crystal & symmetry & method & energy separation to the next valence band of the same spin [eV] \\
\hline
B1 Cl1 Gd4 O7 & P21/c & DFT-r2SCAN & 0.00 \\